First-principles data

chalcopyrite zinc silicon arsenide [No. 122]
functional: MS2
hole eff. mass (directional harmonic avg.): 0.200 m0

Al2Ga6P7As [No. 156], (0001) in-plane biaxial strain of +0.75%
functional: PBEsol
hole eff. mass (directional harmonic avg.): 0.313 m0
energy difference ΔE with respect to the unstrained lattice: 1.256 meV/atom
mean in-plane stress σ_∥ (positive = tensile): 1.414 GPa

strontium stannate [No. 127]
functional: LDA
hole eff. mass (directional harmonic avg.): 0.943 m0

Sr3As4 [No. 43], in the Sr3P4 lattice
functional: WC
hole eff. mass (directional harmonic avg.): 0.758 m0

MoHfO5 [No. 31], P = 6 GPa
functional: PBEsol
remark: doubtful
hole eff. mass (directional harmonic avg.): 3.147 m0

Cd4ZnTe5 [Cm], -1.5% biaxial strain in the (001) plane
functional: PBEsol
hole eff. mass (directional harmonic avg.): 0.150 m0
energy difference ΔE with respect to the unstrained lattice: 2.827 meV/atom
mean in-plane stress σ_∥ (positive = tensile): -0.879 GPa

Al4Sb3As [No. 215]
functional: r2SCAN
hole eff. mass (directional harmonic avg.): 0.208 m0

HfSi7C8 [No. 156]
functional: GFN1-xTB (tight binding)
remark: doubtful
hole eff. mass (directional harmonic avg.): 1.440 m0